Computed values

r2SCAN shifted to the HSE06 gap gives SrCa2IrO6 (P21/c) a calculated blueshift of the absorption onset from the bandgap of 0.10 eV, a direct optical absorption onset E_onset at 10 μm⁻¹ of 2.42 eV, an absorption coefficient at 589 nm from direct transitions of 0.00 per μm and a theoretical maximum power conversion efficiency of a 0.5 μm thick solar cell from direct absorption of 16.0 %.
r2SCAN+rVV10 shifted to the HSE06 gap gives Tl2ZnSnSe4 (I-42m) a calculated blueshift of the absorption onset from the bandgap of 1.10 eV, a direct optical absorption onset E_onset at 10 μm⁻¹ of 2.47 eV, an absorption coefficient at 589 nm from direct transitions of 1.9 per μm and a theoretical maximum power conversion efficiency of a 0.5 μm thick solar cell from direct absorption of 9.4 %.
r2SCAN shifted to the HSE06 gap gives GaAl2CrS6 (C2/c) a calculated blueshift of the absorption onset from the bandgap of 0.28 eV, a direct optical absorption onset E_onset at 10 μm⁻¹ of 3.01 eV, an absorption coefficient at 589 nm from direct transitions of 0.00 per μm and a theoretical maximum power conversion efficiency of a 0.5 μm thick solar cell from direct absorption of 12.1 %.
r2SCAN+rVV10 shifted to the HSE06 gap predicts that C8H5N4NaO4 (P-1) has a calculated blueshift of the absorption onset from the bandgap of 0.01 eV, a direct optical absorption onset E_onset at 10 μm⁻¹ of 2.45 eV, an absorption coefficient at 589 nm from direct transitions of 0.00 per μm and a theoretical maximum power conversion efficiency of a 0.5 μm thick solar cell from direct absorption of 11.1 %.